Simulation summary

Within RPBE + Boltzmann transport, P1 Ru1 Ti1 in P-62m (remark: the same calculation in r2SCAN missed its lab check; the phonons aren't converged; the lattice has imaginary phonons at 295 K in one or more functionals; the mean free path is too short for Boltzmann transport to be reliable) is found to have an electron mean free path λ along a at 295 K, from the ρλ product and the phonon-limited resistivity of 0.362 nm, a c-axis electron mean free path at 295 K, ρλ/ρ_ph of 0.370 nm, a current-weighted electron mean free path along the a axis at 295 K of 0.476 nm and a current-weighted average electronic mean free path in the c direction at 295 K of 0.471 nm.
Within PBEsol + Boltzmann transport, C14 YOs2 in P63/mmc (remark: the same calculation in r2SCAN missed its lab check; the phonons aren't converged; the lattice has imaginary phonons at 295 K in one or more functionals; the mean free path is too short for Boltzmann transport to be reliable) is found to have an electron mean free path λ along a at 295 K, from the ρλ product and the phonon-limited resistivity of 1.45 nm, a c-axis electron mean free path at 295 K, ρλ/ρ_ph of 1.42 nm, a current-weighted electron mean free path along the a axis at 295 K of 1.77 nm and a current-weighted average electronic mean free path in the c direction at 295 K of 1.60 nm.
Li1 Rh3 in Imm2 was studied in r2SCAN+SOC + Boltzmann transport (remark: the same calculation in r2SCAN missed its lab check), where its electron mean free path λ along a at 295 K, from the ρλ product and the phonon-limited resistivity equals 6.14 nm, its b-axis electron mean free path at 295 K, ρλ/ρ_ph equals 5.20 nm, its c-axis electron mean free path at 295 K, ρλ/ρ_ph equals 5.64 nm, its current-weighted electron mean free path along the a axis at 295 K equals 6.84 nm, its λ_e along b (current-weighted, T = 295 K) equals 5.82 nm and its current-weighted average electronic mean free path in the c direction at 295 K equals 6.25 nm.